Computed values

When a Cu antisite on the Mg site (Cu_Mg) in Cu₂MgSnTe₄ (I4̄) is calculated with hybrid DFT (HSE06), the transition level above valence band (0/-1) is 0.05 eV and the transition level below conduction band (0/-1) is 0.66 eV.
When an As–Ge defect pair (As_C–Ge_C) in cubic diamond (C) is calculated with hybrid DFT (HSE06), the transition level above valence band (+1/0) is 4.79 eV and the transition level below conduction band (+1/0) is 0.52 eV.
When interstitial Cu in CaCu2O4 (I41/a) is calculated with r²SCAN with HSE06 band edges, the transition level above valence band (+3/+2) is 0.06 eV.
When Sn replacing Ga (Sn_Ga) in RuGa₃ (P4₂/mnm) (site 8j at 0.35 0.35 0.27) is calculated with hybrid DFT (HSE06), the transition level above valence band (+1/0) is 0.63 eV, the transition level below conduction band (+1/0) is 0.17 eV, the transition level above valence band (0/-1) is 0.70 eV and the transition level below conduction band (0/-1) is 0.10 eV.
We ran DD-RSH-CAM on K on Ba's site in Ba2CaTeO6 (Fm-3m) (remark: further charges may be stable) and found that its transition level above valence band (+1/0) is 1.36 eV and its transition level below conduction band (+1/0) is 5.53 eV.
We ran hybrid DFT (HSE06) on O replacing P (O_P) in InP and found that its transition level above valence band (+1/0) is 1.08 eV, its transition level below conduction band (+1/0) is 0.34 eV, its transition level above valence band (0/-1) is 1.41 eV and its transition level below conduction band (0/-1) is 0.00 eV.
We ran DD-RSH-CAM on an As monovacancy (V_As) in Li₂Ba₂SbAs (P6̄m2) and found that its transition level above valence band (+2/+1) is 0.55 eV, its transition level below conduction band (+2/+1) is 0.90 eV, its transition level above valence band (+1/0) is 1.42 eV and its transition level below conduction band (+1/0) is 0.02 eV.
We ran hybrid DFT (HSE06) on Ca on Hf's site in amorphous HfO2 (mean over sites) (remark: this method failed its lab check; a learned potential made the glass) and found that its transition level above valence band (0/-1) is 2.21 eV, its transition level below conduction band (0/-1) is 3.44 eV, its transition level above valence band (-1/-2) is 1.12 eV, its transition level below conduction band (-1/-2) is 4.53 eV, its transition level above valence band (0/-2) is 1.67 eV and its transition level below conduction band (0/-2) is 3.99 eV.
When Mg replacing La (Mg_La) in Ba₄La₃F₁₇ (P1) (site 1a at 0.34 0.21 0.91) is calculated with r²SCAN with HSE06 band edges, the transition level above valence band (+1/0) is 0.43 eV.
We ran r²SCAN with HSE06 band edges on Ni replacing Sb (Ni_Sb) in AgSbF₆ (Ia3̄) (remark: further charges may be stable) and found that its transition level above valence band (0/-1) is 1.13 eV, its transition level below conduction band (0/-1) is 2.60 eV, its transition level above valence band (-1/-2) is 2.55 eV, its transition level below conduction band (-1/-2) is 1.18 eV and its transition level below conduction band (-2/-3) is 0.04 eV.
When interstitial H (Hᵢ) in BaYCuTe₃ (Cmcm) is calculated with hybrid DFT (HSE06), the transition level above valence band (+1/-1) is 0.69 eV and the transition level below conduction band (+1/-1) is 0.47 eV.
When Cr replacing Cu (Cr_Cu) in wurtzite-stannite Cu₂HgSiSe₄ is calculated with hybrid DFT (HSE06), the transition level above valence band (+1/0) is 0.73 eV and the transition level below conduction band (+1/0) is 0.32 eV.
We ran DFT (r2SCAN) on N on O's site next to a vacancy of Al in rhombohedral LaAlO3 (R-3c) (remark: N_O–v_Al(+5) may not be converged; the host may rearrange around N_O–v_Al(+4)) and found that its transition level above valence band (+5/+4) is -0.09 eV.
We ran DD-RSH-CAM on interstitial Cu (Cuᵢ) in NdCuS₂ (P2₁/c) (remark: 4f levels left out) and found that its transition level above valence band (+1/-1) is 2.17 eV and its transition level below conduction band (+1/-1) is 0.15 eV.
We ran DD-RSH-CAM on a Sb monovacancy (V_Sb) in half-Heusler ScPtSb (remark: further charges may be stable) and found that its transition level above valence band (0/-1) is 0.29 eV, its transition level below conduction band (0/-1) is 0.46 eV, its transition level above valence band (-1/-2) is 0.50 eV and its transition level below conduction band (-1/-2) is 0.25 eV.
When interstitial Se (Seᵢ) in Ba₅Se₄S (Immm) is calculated with r²SCAN+rVV10 with HSE06 band edges, the transition level above valence band (+2/0) is 0.28 eV, the transition level above valence band (0/-2) is 2.46 eV and the transition level below conduction band (0/-2) is 0.38 eV.
We ran DD-RSH-CAM on a Se antisite on the Pb site (Se_Pb) in rock-salt PbSe (Fm3̄m) (remark: further charges may be stable) and found that its transition level above valence band (+2/0) is 0.02 eV, its transition level below conduction band (+2/0) is 0.51 eV, its transition level above valence band (0/-2) is 0.02 eV and its transition level below conduction band (0/-2) is 0.50 eV.
When a F–H defect pair (F_O–Hᵢ) in quartz-type GeO₂ is calculated with PBE0 (remark: F_O–H_i(-2) has rearranged away from the named sites; the host may rearrange around F_O–H_i(-2); at or just beyond a band edge in HSE06), the transition level above valence band (0/-2) is 6.03 eV and the transition level below conduction band (0/-2) is 0.26 eV.
When O on Sb's site in wurtzite AlSb (P63mc) is calculated with DD-RSH-CAM (remark: further charges may be stable), the transition level above valence band (+1/-1) is 0.65 eV and the transition level below conduction band (+1/-1) is 1.05 eV.
We ran r²SCAN with HSE06 band edges on an O monovacancy (V_O) in ZnZrNb₂O₈ (P2) (site 2e at 0.28 0.8 0.81) (remark: further charges may be stable) and found that its transition level above valence band (+2/0) is 3.72 eV and its transition level below conduction band (+2/0) is 1.14 eV.
When interstitial Y (Yᵢ) in rhombohedral YOF (R3̄m) is calculated with r²SCAN with HSE06 band edges, the transition level above valence band (+2/+1) is 4.61 eV, the transition level below conduction band (+2/+1) is 2.04 eV, the transition level above valence band (+1/0) is 5.68 eV and the transition level below conduction band (+1/0) is 0.96 eV.
We ran hybrid DFT (HSE06) on a S antisite on the F site (S_F) in alpha-YSF (P4/nmm) and found that its transition level above valence band (+1/-1) is 0.99 eV and its transition level below conduction band (+1/-1) is 1.29 eV.
We ran r²SCAN with HSE06 band edges on Ti replacing Nb (Ti_Nb) in monoclinic AlNbO₄ (C2/m) (remark: further charges may be stable) and found that its transition level above valence band (0/-1) is 1.44 eV and its transition level below conduction band (0/-1) is 3.23 eV.
We ran r²SCAN with HSE06 band edges on interstitial Ru in ZrO2 (Pca21) (remark: further charges may be stable) and found that its transition level above valence band (+3/+2) is 1.92 eV, its transition level below conduction band (+3/+2) is 3.57 eV, its transition level above valence band (+2/0) is 3.43 eV and its transition level below conduction band (+2/0) is 2.06 eV.